DFT results

GLLB-SC run on AgGaMgSe3 (space group C222_1) finished: theoretical GLLB-SC direct–fundamental gap difference = 0.00 eV
GLLB-SC run on Cd2SSe2Zn (space group Cmc2_1) finished: theoretical GLLB-SC direct–fundamental gap difference = 0.00 eV
GLLB-SC run on FeH8Li6 (space group Fm-3m) finished: theoretical GLLB-SC direct–fundamental gap difference = 0.00 eV